Simulation summary

Task: estimate the r2SCAN+rVV10 result for rhombohedral Mn6Te5S in R3, No. 146.
Answer: largest local spin magnetic moment μ_spin 4.425 μB